Computed values

(001) rock salt AgCl surface in Fm-3m, 8.4 Å slab
functional: r²SCAN
ionization potential: 5.78 eV
experiment: AgCl (Fm-3m): ionisation energy 7.55 eV (UPS)

Ni3Ag3Al2 in Pmm2
functional: PW91
density of states within about 0.4 eV of the Fermi level: 0.587 states/eV per atom

ordered In0.5Ga0.5AlO3 in Cm, neutral V_{Al} (4-fold site), 30-atom supercell
functional: GGA-PBEsol
net spin moment of the cell: 3 μB
largest spin moment on one atom: 0.464 μB

Ge2SiC in Pmn21
functional: LDA
remark: doubtful: it includes the strain energy of another functional's geometry
energy of formation: 0.26 eV per atom

HfWO4 in P4/mmm
functional: GGA-PBEsol
energy of formation: -2.54 eV per atom

(001) B20 MnSi surface, 9.0 Å slab
functional: GGA-PBE
work function: 4.25 eV

WO2 in P21/c
functional: GGA-PBEsol
density: 12.04 g/cm³
mean distance to the nearest neighbour: 2.028 Å
lattice constant a: 4.796 Å
lattice constant b: 4.510 Å
lattice constant c: 5.717 Å
β of the conventional cell: 105.6 °
experiment: density 10.8 g/cm³, a = 4.86, c = 2.77 Å (distorted rutile, rutile-type subcell of distorted form, on the paper's own axes)

LaPd2Si2 in I4/mmm
functional: GGA-PBE
energy of formation: -0.92 eV per atom

(10-10) WZ InAs surface, 7.4 Å slab
functional: PBE+D3(BJ)
remark: doubtful: it includes the strain energy of another functional's geometry
surface energy: 0.57 J/m²
experiment: InAs (F-43m): surface energy 0.43 J/m² (single crystal, (110) face, indentation)

Ga2TeSe in P-3m1, sheet, 3 layers
functional: HSE06@PBE
remark: doubtful
ionization potential: 5.17 eV

HfZr2TiNbN5 in Imm2
functional: revTPSS
density of states within about 0.4 eV of the Fermi level: 0.385 states/eV per atom

MgAg in R-3m
functional: GGA-PBEsol
lowest optical phonon at the zone centre (negative if imaginary): 121.4 cm⁻¹